Simulation summary

compound & space group & case & method & remark & result & measured \\
\hline
Heusler FeCo2Ge & Fm-3m & - & mBEEF & - & density of states N(E) averaged over approximately EF ± 0.2 eV 0.171 states/eV per atom; average band velocity magnitude at EF 8.893 10⁵ m/s; spin polarisation in the vicinity of the Fermi level 76.70 %; highest spin moment of any atom 3.083 μ_B & - \\
Zr₆N & P-31m & - & OFR2 & doubtful: it includes the strain energy of another functional's geometry & formation enthalpy -0.6 eV/atom & - \\
CrPSe3 & C2/m & - & rev-vdW-DF2 & - & density of states N(E) averaged over approximately EF ± 0.2 eV 0.375 states/eV per atom; spin polarisation in the vicinity of the Fermi level -6.31 %; highest spin moment of any atom 2.748 μ_B & - \\
CrFe₂Pd & Fm-3m & - & GGA-PBEsol & not the ground state; doubtful & crystal density 9.206 g/cm^3; ⟨dNN⟩ 2.510 Å; unit cell dimension a 5.798 Å; mean distance d_avg of the 8 nearest atoms from the Fe site 2.510 Å & - \\
Pd₂Co₃Pt₂Ni & I-4m2 & biaxially strained by +1.5% in the (100) plane & BEEF-vdW & - & magnetic moment 1.0 Bohr magnetons per atom & - \\
Nb₆Cr & C2/m & biaxially strained by +2% in the (010) plane & GGA-PBEsol & - & density of states N(E) averaged over approximately EF ± 0.2 eV 1.260 states/eV per atom; energy relative to the unstrained structure 8.907 meV atom⁻¹; average in-plane stress (tensile positive) 4.528 GPa & - \\
ordered Cd₀.₈Zn₀.₂S & I-4m2 & - & TASK & - & calculated direct band gap 2.790 eV & - \\
Mo₅Ge₃ & I4/mcm & -2.25% uniaxial strain parallel to [110] & HSEsol & - & calculated bandgap 0.0 eV & unstrained Mo5Ge3 (I4/mcm): band gap = 0 eV (metallic, no gap) \\
CoRh & Pnma & - & PET-OMat-S (machine-learned potential) & - & G_VRH 90.68 GPa; VRH-averaged elastic modulus E 217.0 GPa; Poisson's ratio (Hill) 0.196; longitudinal sound speed in the polycrystalline material 4.754 km/s; polycrystalline shear wave velocity 2.922 km/s; Debye temperature from elastic constants 412.0 K & - \\
C6H12N3OP & R3m & - & PBEsol+D3(BJ) & - & hole effective mass (harmonic mean over directions) 1.903 m_0 & - \\
Ni3Cu5 & P4mm & +2% uniaxial strain along [110], other dimensions held & EAM (force field) & - & energy relative to the unstrained structure 3.296 meV atom⁻¹; uniaxial stress (tension positive) 4.370 GPa & - \\
MnCo2InN & P4/mmm & +1.6% uniaxial strain along [001] & HSE & - & highest spin moment of any atom 3.673 μ_B & - \\